First-principles data

Q: What does r²SCAN+rVV10 give for a loss peak (mostly the O-H stretch of OH bonded to Si) in the infrared difference spectrum (after less before, reacting groups only, field normal to the surface, 20 cm-1 line width) of the step O-H* + HfCp(NMe2)3 → O-Hf(C5H5)(NMe2)2* + HNMe2 on OH-terminated α-cristobalite SiO₂(101) with 4.9 single Si-OH groups per nm² (computational cell 1.6 nm² in area) (remark: such values missed their lab check in r2SCAN+rVV10; the product may have lower forms)?
A: The harmonic wavenumber is 3773 cm^-1.

Q: What does DFT (PBEsol) give for the band of the symmetric B-H stretch of BH2 bonded to two Ge (one mode per cell) at the reacting site after the step B2H6(g) → BH3* + BH3(g) (at the two atoms of one dimer (bare Ge and bare Ge)) on otherwise H-covered Si(001)-2×1, with its top layer of Ge (computational cell 2.4 nm² in area) (remark: the product may have lower forms)?
A: The harmonic wavenumber is 2466 cm^-1.